We ran r2SCAN+rVV10 on TaMoC2 (space group R-3m) and found that its theoretical density is 11.69 g/cm^3, its signed distance to the hull of all other phases (positive above) is 158 meV/atom, its cohesive energy is 7.74 eV atom⁻¹ and its DOS at E_F is 0.43 per eV per atom.

We ran r²SCAN on Hf5CuSn3 (space group P63/mcm) and found that its theoretical density is 11.89 g/cm^3, its signed distance to the hull of all other phases (positive above) is -13 meV/atom, its cohesive energy is 5.47 eV atom⁻¹ and its DOS at E_F is 0.76 per eV per atom.

When NbTiYO6 (space group Cm, no. 8) is calculated with r²SCAN, the theoretical density is 4.65 g/cm^3, the signed distance to the hull of all other phases (positive above) is 31 meV/atom and the cohesive energy is 6.97 eV atom⁻¹.

When spinel CdGa2O4 (space group Fd-3m) is calculated with r²SCAN, the theoretical density is 6.57 g/cm^3, the signed distance to the hull of all other phases (positive above) is -12 meV/atom and the cohesive energy is 4.45 eV atom⁻¹. Experimentally, it has a density of 6.62 g/cm³ (spinel, X-ray density).

When K2Zn3O4 (space group C2/c) is calculated with r2SCAN+rVV10, the theoretical density is 4.39 g/cm^3, the signed distance to the hull of all other phases (positive above) is -14 meV/atom and the cohesive energy is 3.65 eV atom⁻¹.

We ran r2SCAN+rVV10 on SnGeSeS (space group P2_1/m, no. 11) and found that its theoretical density is 5.18 g/cm^3 and its cohesive energy is 3.69 eV atom⁻¹.

When Ba2Pb2Ti3O10 (space group Fmm2) is calculated with r2SCAN+rVV10, the theoretical density is 7.21 g/cm^3, the signed distance to the hull of all other phases (positive above) is 31 meV/atom and the cohesive energy is 6.11 eV atom⁻¹.

We ran r²SCAN on YNa3H2O2 (space group R-3m, no. 166) and found that its theoretical density is 2.88 g/cm^3 and its cohesive energy is 3.88 eV atom⁻¹.

When SnPd2Mg (space group P4/mmm, no. 123) is calculated with r²SCAN, the theoretical density is 8.80 g/cm^3, the signed distance to the hull of all other phases (positive above) is 32 meV/atom, the cohesive energy is 3.93 eV atom⁻¹ and the DOS at E_F is 0.32 per eV per atom.

We ran BEEF-vdW on ZnMg3Te4 (space group P-43m, no. 215) and found that its theoretical density is 3.76 g/cm^3.

When AcOF (space group F-43m) is calculated with r²SCAN, the theoretical density is 8.25 g/cm^3, the signed distance to the hull of all other phases (positive above) is 39 meV/atom and the cohesive energy is 6.51 eV atom⁻¹. When AcOF (CaF2 type, Fm-3m) is measured, the density is 8.28 g/cm³ (X-ray density from lattice constants, X-ray diffraction).

When Ni4NdCa3 (space group P-6m2, no. 187) is calculated with r²SCAN, the theoretical density is 4.19 g/cm^3, the signed distance to the hull of all other phases (positive above) is 5 meV/atom and the DOS at E_F is 0.63 per eV per atom.